When Zn(OH)2 (P2_12_12_1, orthorhombic) is calculated with r2SCAN meta-GGA, the elastic constant C44 is 20.1 GPa, the elastic constant C55 is 25.4 GPa and the elastic constant C66 is 16.9 GPa.
When LiPrSn (P63mc) is calculated with r2SCAN meta-GGA, the 1D u_rms(Li) at 298 K is 0.157 Å, the 1D u_rms(Pr) at 298 K is 0.096 Å and the 1D u_rms(Sn) at 298 K is 0.093 Å.
We ran r²SCAN+rVV10 and r²SCAN on the mercury cadmium sulfide HgCd2S3 (Cmc2_1, orthorhombic) and found that its max. thickness-shear k² is 7.3 %, its largest effective transverse piezoelectric coefficient of a clamped film is 0.63 C m⁻² and its max. energy harvesting FoM is 3.5 GPa.
We ran r2SCAN meta-GGA on 4H-Ag (P6_3/mmc, hexagonal) and found that its pressure dependence ∂ν_i/∂P of the highest-frequency vibration is 4.5 cm-1/GPa, its Grüneisen parameter γ_i of the highest-wavenumber mode is 2.80, its smallest Gruneisen parameter of phonon modes at 50 cm-1 and above is 2.1 and its bulk modulus B is 103 GPa. When Ag (fcc, Fm-3m) is measured, the bulk modulus is 103.6 GPa (298 K).